Simulation summary

With RPBE ΔSCF on r²SCAN+rVV10 geometries, we obtain for a surface Ir atom (bonded to 9 Ir, and to O of the adsorbate; 1.2 Å below the adsorbate-free surface's top heavy atom; one of 3 alike) beside intact adsorbed Ti(OMe)4 on Ir(111) surface with a 1/4 ML (2×2) oxygen overlayer in fcc hollow sites (surface concentration Γ = 0.98 nm⁻²) (remark: its lab check passed, but had no case like this; a bond of the surface opens) an Ir 4f7/2 BE (vs. E_F, one-point calibration to experiment) of 60.76 eV and an Ir 4f7/2 BE shift from the substrate signal of -0.05 eV.